Calculated properties

Q: What does rev-vdW-DF2 give for CH3CHI adsorbed on PF3-precovered Mo(110) with 3.6 PF3 per nm² (cell cross-section 1.12 nm^2)?
A: The shortest I–Mo bond length between adsorbate and surface is 2.86 Å, the largest C-H bond length inside the adsorbate is 1.11 Å, the C–C bond length in the adsorbate is 1.47 Å and the d(C–I) in the adsorbate is 2.14 Å.

Task: estimate the HSE06 ΔSCF on r2SCAN+rVV10 geometries result for a surface O atom (bonded to Si, and to Sn of the adsorbate; level with the adsorbate-free surface's top heavy atom) beside the adsorbed product of the step O-H* + Sn(NMe2)4 → O-Sn(NMe2)3* + HNMe2 on (OH + H)/Si(100)-(2×1) (one pair per dimer, all OH on one side of the row) (at a coverage of 0.85/nm²) (remark: its lab check passed, but had no case like this; the surface is metastable, as it has a lower form; the product may have lower forms).
Answer: O 1s binding energy (referenced to the vacuum level of the adsorbate-free surface, calibrated to one measured line) 535.27 eV